Compound, Case, Theory, Remark, Minimum Hf(molecule)–H(inhibitor) distance [Å], Vertical distance of the precursor's Hf above the undisturbed layer's highest heavy atom [Å], Bader charge of the adsorbate [e]
clean Cu(111), "(cyclopentadienyl)tris(dimethylamido)hafnium adsorbed on a full inhibitor layer of (dimethylamino)dimethyl(octyl)silane (bound by SiMe2(nOct)(NMe2) → SiC12H28N* + ½ H2; 1.3 per nm²), 1.48 nm² supercell", r2SCAN+rVV10, -, 3.36, 1.8, 0.01
amorphous SiO2 with 4.1 OH per nm², "HfCl4 adsorbed on a full inhibitor layer of (dimethylamino)dimethyl(octyl)silane (bound by SiMe2(nOct)(NMe2) + H* → SiC10H23* + C2H7N; 2.8 per nm²), 1.45 nm² cell", r2SCAN+rVV10, one patch of a glass that a learned potential made; the slab has a lower form, 3.43, -2.6, 0.01
"TiN(111), with a full layer of O in the places of the next N, and H on one O in three", "HfCl4 adsorbed on a full inhibitor layer of 3-hexyne (bound by hexyne + H* → C6H11*; 3.1 per nm²), 1.62 nm² cell", r2SCAN+rVV10, -, 3.38, 2.1, 0.01
clean W(110), "HfI4 adsorbed on a full inhibitor layer of butanethiol (bound by BuSH → C4H9S* + ½ H2; 6.1 per nm²), 1.48 nm² supercell", r2SCAN+rVV10, -, 3.41, 4.1, -0.12